Simulation summary

compound & space group & system & method & remark & formation energy [eV] \\
\hline
CuGaSi$_2$O$_6$ & No. 146 & point defect Ga$_{\mathrm{Si}}^{×}$ (site 2 of 2), 40-atom cell, μ$_i$ = μ$_i$(pure element) & PBEsol & - & 2.2 \\
Co7Al & Fm-3m & neutral B interstitial, 32-atom cell, Al-rich & HSE06 & doubtful: it includes the strain energy of another functional's geometry & 2.2 \\
Hf$_2$Ta$_3$Mo$_3$C$_8$ & No. 1 & point defect Mo$_{\mathrm{Ta}}^{×}$ (site 2 of 3), 32-atom cell, μ$_i$ = μ$_i$(pure element) & HSE06 & doubtful: it includes the strain energy of another functional's geometry & 1.8 \\
Cu$_{14}$ZnGe & No. 38 & point defect Vac$_{\mathrm{Cu}}^{×}$ (site 3 of 7), 48-atom cell, μ$_i$ = μ$_i$(pure element) & r2SCAN & - & 1.0 \\
MnAsSe$_4$ & - & point defect Vac$_{\mathrm{Mn}}^{×}$ in a sheet, 36-atom cell, μ$_i$ = μ$_i$(pure element) & PET-OMat-S (machine-learned potential) & - & 3.9 \\
SnZrNb$_2$S$_8$ & No. 156 & point defect Vac$_{\mathrm{S}}^{×}$ (site 3 of 8), 48-atom cell, μ$_i$ = μ$_i$(pure element) & LDA & doubtful: it includes the strain energy of another functional's geometry & 4.0 \\
Ga$_3$Al$_3$NAs$_5$ & No. 6 & point defect Vac$_{\mathrm{Ga}}^{×}$ (site 3 of 3), 24-atom cell, μ$_i$ = μ$_i$(pure element) & PET-OMAD-S (machine-learned potential) & - & 2.9 \\
ScZrSi & No. 189 & point defect Zr$_{\mathrm{Si}}^{×}$ (next to 6 Sc and 3 Zr), 27-atom cell, μ$_i$ = μ$_i$(pure element) & OFR2 & doubtful: it includes the strain energy of another functional's geometry & 3.3 \\
Zr$_3$Co$_2$Zn & No. 123 & point defect Vac$_{\mathrm{Zn}}^{×}$, 24-atom cell, μ$_i$ = μ$_i$(pure element) & r2SCAN+rVV10 & doubtful: the cells may be in different spin or electronic states, so their differences needn't come from the stated change & -1.1 \\
TlSe-type InGaSe$_2$ & - & point defect Vac$_{\mathrm{In}}^{×}$, 32-atom cell, μ$_i$ = μ$_i$(pure element) & PBEsol & doubtful: a reported test of magnetic order or of stability may not show what is said of it & 0.9 \\
HfPtSi2 & Pmn21 & neutral Hf-on-Pt antisite, 32-atom cell, from the pure elements & PBEsol & doubtful: a reported test of magnetic order or of stability may not show what is said of it & 1.1 \\
SnSi$_6$CGe$_6$ & No. 1 & point defect Vac$_{\mathrm{Ge}}^{×}$ (site 6 of 6), 28-atom cell, μ$_i$ = μ$_i$(pure element) & AM05 & doubtful: it includes the strain energy of another functional's geometry & 1.3 \\
In8P5As2Sb & Amm2 & neutral In vacancy (site 2 of 4), 32-atom cell, from the pure elements & PBEsol & doubtful & 2.0 \\
Fe3Co4Si & I4/mmm & neutral Si vacancy, 32-atom cell, from the pure elements & MACE-MPA-0 (machine-learned potential) & - & 3.0 \\
NbWS$_3$Se & No. 156 & point defect Vac$_{\mathrm{Se}}^{×}$ (site 1 of 2), 48-atom cell, μ$_i$ = μ$_i$(pure element) & rVV10 & - & 2.9 \\
WIr2Rh & Amm2 & neutral W-on-Rh antisite, 32-atom cell, from the pure elements & r2SCAN & - & 0.3 \\
VRh$_7$ & No. 225 & point defect Va$_{\mathrm{V}}^{×}$, Rh-rich limit, 32-atom supercell & r2SCAN & - & 0.7 \\
KNa$_2$SbCl$_6$ & No. 146 & point defect K$_{\mathrm{i}}^{×}$, 30-atom cell, μ$_i$ = μ$_i$(pure element) & PET-OMat-S (machine-learned potential) & - & -1.0 \\
In$_5$GaSb$_6$ & No. 1 & point defect Vac$_{\mathrm{In}}^{×}$ (site 1 of 3), 36-atom cell, μ$_i$ = μ$_i$(pure element) & LDA & doubtful: it includes the strain energy of another functional's geometry & 2.5 \\
HfZrCN & P3m1 & neutral C vacancy (site 2 of 3), 36-atom cell, from the pure elements & r2SCAN+SOC & doubtful: it includes the strain energy of another functional's geometry & 2.1 \\
MgMoPt$_6$ & No. 123 & point defect Mo$_{\mathrm{Pt}}^{×}$ (next to 4 Mg and 8 Pt), 32-atom cell, μ$_i$ = μ$_i$(pure element) & HSE06 & doubtful: it includes the strain energy of another functional's geometry & 2.1 \\
BaAgZn$_2$ & No. 166 & point defect Zn$_{\mathrm{Ag}}^{×}$, 32-atom cell, μ$_i$ = μ$_i$(pure element) & PBEsol & - & 0.1 \\
cubic Laves phase LaAl2 & Fd-3m & neutral La vacancy, 24-atom cell, Al-rich & r2SCAN+SOC & - & 0.4 \\
NbRu$_3$Ge$_2$ & No. 123 & point defect Ge$_{\mathrm{Nb}}^{×}$, 24-atom cell, μ$_i$ = μ$_i$(pure element) & PBEsol & doubtful & -0.2 \\